Simulation summary

[r2SCAN] Si in Fd-3m, interstitial Zr at the 90° Shockley partial, Burgers vector 1/6⟨112⟩, line along ⟨110⟩, glide plane (111), core structure: glide set, with the double-period reconstruction, one defect per 15.4 Å of line: nearest-neighbour distance of Zr in the bulk, charge state +1 = 2.52 angstrom, Löwdin charge of Zr in the bulk, charge state +1 = 0.15 e, Hirshfeld magnetic moment of Zr in the bulk in charge state +1 = 0.88 Bohr magnetons